HSE06-D3(BJ)//r2SCAN+rVV10 run on F-terminated m-ZrO2(-111) (18.0 F nm⁻²), reaction Zr* + 4 F* + DME(g) → Zr vacancy + ZrF4(DME)(g) (DME = 1,2-dimethoxyethane) at a top Zr atom (originally bonded to 6 F; already out on the surface, 6.4 Å from its lattice site), with surface reconstruction, 1.33 nm² surface cell (remark: not checked against measurements; the surface has many rebuilt forms, and lower ones may exist; the surface is metastable, as it has a lower form) finished: energy change of the overall reaction per etched atom = 1.26 eV
rev-vdW-DF2//r2SCAN+rVV10 run on CaO(s) (space group Fm-3m), etch reaction CaO(s) + 2 CH3OH(g) → Ca(OCH3)2(g) + H2O(g) (remark: only r2SCAN+rVV10 has a lab check's verdict) finished: energy change of the overall reaction per etched atom = 2.52 eV
RPBE//r2SCAN+rVV10 run on amorphous form of ZrF4, reaction Zr* + 4 F* + 4 CH3OH(g) → Zr vacancy + Zr(OCH3)4(g) + 4 HF(g) at a top Zr atom (originally bonded to 6 F), in-plane supercell area: 1.39 nm2 (remark: r2SCAN+rVV10 missed its lab check on which materials etch; one site of one small amorphous model) finished: energy change of the overall reaction per etched atom = 3.46 eV
RPBE//r2SCAN+rVV10 run on ScF3(100) at its fivefold site, reaction Sc* + 3 F* + 2 CH3COOH(g) → Sc vacancy + ScF(CH3COO)2(g) + 2 HF(g) at a top Sc atom (originally bonded to 5 F), 1.62 nm² cell (remark: r2SCAN+rVV10 missed its lab check on which materials etch; includes a rearrangement of the surface; the vacancy's form may be peculiar to r2SCAN+rVV10) finished: energy change of the overall reaction per etched atom = 4.41 eV
RPBE//r2SCAN+rVV10 run on CoF2(110), reaction Co* + 2 F* + Al(CH3)3(g) → Co vacancy + CoF(CH3)(g) + AlF(CH3)2(g) at a top Co atom (originally bonded to 5 F), in-plane supercell area: 1.25 nm2 (remark: r2SCAN+rVV10 missed its lab check on which materials etch; its electronic state is in doubt) finished: energy change of the overall reaction per etched atom = 1.26 eV
ωB97M-V//r2SCAN+rVV10 run on SnF4(001), reaction Sn* + 4 F* + 3 HBr(g) → Sn vacancy + SnFBr3(g) + 3 HF(g) at a top Sn atom (originally bonded to 6 F), 1.65 nm² cell (remark: r2SCAN+rVV10 missed its lab check on which materials etch) finished: energy change of the overall reaction per etched atom = 2.56 eV
r2SCAN+rVV10 run on AlF3(s) (space group R-3c), etch reaction AlF3(s) + 2 iPrOH(g) → AlF(OiPr)2(g) + 2 HF(g) finished: energy change of the overall reaction per etched atom = 4.39 eV
r2SCAN+rVV10 run on (110) surface of α-PdCl2, reaction Pd* + 2 Cl* + C2H6(g) → Pd vacancy + PdCl(C2H5)(g) + HCl(g) at a top Pd atom (originally bonded to 4 Cl), in-plane supercell area: 1.55 nm2 (remark: this method missed its lab check on which materials etch) finished: energy change of the overall reaction per etched atom = 5.21 eV